First-principles data

crystal, space group, system, functional, remark, result
2H-tungsten diselenide, P63/mmc, "O-Cl pair (O_Se–Cl_Se), 2H polytype, at the measured lattice, charge +1, C3v symmetry, local vibrational mode: the 2nd highest of 4, 2-fold degenerate", DFT (r2SCAN), -, harmonic vibrational frequency 506 cm-1; harmonic frequency ω with the defect oxygen atom labeled as ¹⁸O instead of ¹⁶O 478 cm-1
transition state for gas-phase addition of N2H4 to MoOCl3 to form Mo(NH2NH)(OH)Cl3, -, doublet path, ωB97X-D3(BJ), -, abs(ν_imag) 1744 cm-1; Hirshfeld charge of the first reactant fragment -0.35 e; total spin population on the atoms of the first reactant 0.98
tin-doped 2H-WSe2 (P63/mmc) at a doping level of 6.7×10²⁰ atoms/cm³ (4.17% W-site substitution), -, "bulk layered crystal, periodic array of neutral dopants, at the undoped r2SCAN+rVV10 lattice, site symmetry -6m2, no spin-orbit coupling", r2SCAN on r2SCAN+rVV10 geometries, "not checked against measurements; another form is close in energy, and other methods may prefer it", shift on doping of the fourth-lowest level into which the conduction band edge splits (minority spin) 0.357 eV; spectral weight of the fourth-lowest level into which the conduction band edge splits (minority spin) 8 %
amorphous 1:4:1 indium-gallium-zinc oxide, -, "Ga atom (with a share of the trapped electrons; neighbours O at 1.92, 1.96 and 1.98 Å; nearest metal In at 2.78 Å; 1.61 Å from the defect) at an O vacancy (charge 0; the missing O was bonded to 3 In and 1 Ga; nearest metals Ga at 1.6 Å, In at 1.8 Å, In at 2.6 Å, In at 2.7 Å and Ga at 3.2 Å)", DFT (r2SCAN), such values missed their lab check; a learned potential made the glass, ⁷¹Ga NMR quadrupolar coupling parameter C_Q -19.9 MHz; electric-field-gradient (EFG) asymmetry η 0.36